Computed values

TiSi2 in Fddd, dissolved Ge, rich limits set by the pure elements or spontaneous vacancies, ignoring other compounds by PBEsol on r2SCAN geometries (remark: not checked against measurements) → equilibrium activation energy of diffusion as an interstitial, from its most stable site (Ti-rich) 3.98 eV, equilibrium activation energy of diffusion as an interstitial, from its most stable site (Si-rich) 2.97 eV